Task: estimate the HSE06 result for InAl4As3Sb2(010) [Cm, #8] (8.4 Å film).
Answer: mean distance to the closest neighbouring atom 2.503 Å, slab thickness d between the centres of the outermost atoms 7.115 Å and shortest interatomic distance d_min 2.420 Å

Q: What does r2SCAN give for a neutral V_C center in Nb4GeC2Sb [P-6m2, #187] (32-atom cell, from the pure elements)?
A: The defect formation enthalpy ΔH_f is 2.16 eV.

Q: What does PBEsol give for the (010) surface of Ga2S3 [Cm] (5.5 Å film)?
A: The ionization potential is 5.60 eV.

Q: What does HSE06 give for YMn2PN(100) [Cmcm, #63] (7.1 Å film)?
A: The density of states within about 0.2 eV of the Fermi energy is 0.284 states/eV per atom, the degree of spin polarisation around E_F is 14.58 % and the maximum site-projected spin moment is 3.648 Bohr magnetons.

Task: estimate the HSE06 result for a (100) slab of rhodium(III) oxide(II) (10.8 Å film).
Answer: conduction band minimum below the vacuum level 3.38 eV

Task: estimate the BEEF-vdW result for SrMg9Ag2 [P6/mmm, #191].
Answer: density of states within about 0.4 eV of the Fermi energy 0.418 states/eV per atom

Q: What does HSE06 give for AuAlS2 [C2/c, #15]?
A: The formation energy is -0.80 eV atom⁻¹.

Q: What does r2SCAN give for Pt4Se3SO16 [Imm2, #44]?
A: The electron effective mass is 0.54 m_e.

Task: estimate the MACE-MPA-0 (machine-learned potential) result for FeRu3Ga4 [P4/mmm, #123].
Answer: mean atomic volume 13.8 Å3/atom

Task: estimate the HSEsol result for TiAg8 [I4/mmm, #139].
Answer: calculated band gap 0.00 eV

Task: estimate the LDA+SOC result for Y2FeCo3 [P63/mmc, #194].
Answer: net magnetization 0.55 μB per atom

Task: estimate the PBEsol result for SrMg4(110) [I4/m, #87] (10.2 Å film).
Answer: work function 3.69 eV

Q: What does r2SCAN+D3(BJ)-ATM give for the (11-20) surface of CsRhSe2 [P-3m1] (7.7 Å film)?
A: The ionization potential is 3.17 eV.

Q: What does optB88-vdW give for Mg2LaPd [Cmcm, #63] (remark: doubtful: it includes the strain energy of another functional's geometry)?
A: The formation energy is -0.54 eV atom⁻¹.

Q: What does HISS give for HgZn3S3Se(11-20) [R3m, #160] (3.9 Å film)?
A: The ionization potential is 6.86 eV.

Task: estimate the rMS-RPBEl result for a neutral V_Co center in YCo2P2 [P-3m1, #164] (30-atom cell, from the pure elements) (remark: doubtful: it includes the strain energy of another functional's geometry).
Answer: defect formation enthalpy ΔH_f 1.54 eV

Q: What does HSE06 give for a neutral Sb_Sc center in ScPd6Sb [P4/mmm, #123] (32-atom cell)?
A: The density of states within about 0.4 eV of the Fermi energy is 0.311 states/eV per atom.

Task: estimate the HSE06 result for SrAu2SiSe4(100) [I222, #23] (16.4 Å film).
Answer: ionization potential 5.55 eV

Task: estimate the r2SCAN result for Ga2Sn2Bi [P4/mbm, #127].
Answer: lattice constant a 8.697 Å, length of lattice vector c 3.321 Å, volumetric mass density 7.746 g/cm3, mean distance to the closest neighbouring atom 3.077 Å and shortest interatomic distance d_min 3.033 Å

Q: What does optB88-vdW give for Ti3Ru [Immm, #71] (remark: doubtful: it includes the strain energy of another functional's geometry)?
A: The formation energy is -0.43 eV atom⁻¹.

Q: What does PBEsol give for a neutral V_Te center in Sc2TeS [R3m, #160] (28-atom cell) (remark: doubtful: the average over energy may be far from the value at the Fermi level itself, and can even change the other way)?
A: The density of states within about 0.4 eV of the Fermi energy is 0.470 states/eV per atom.

Task: estimate the HISS result for Cs2PdI2Cl4(100) [I4/mmm, #139] (16.1 Å film).
Answer: calculated band gap 2.43 eV

Task: estimate the r2SCAN+D3(BJ) result for the (110) surface of Cu2HgSiSe2Te2 [Fmm2] (8.9 Å film).
Answer: work function 5.37 eV

Task: estimate the PET-MAD-S 1.6 (machine-learned potential) result for LaC8(10-11) [P6/mmm, #191] (9.5 Å film).
Answer: E_surf 0.82 J/m²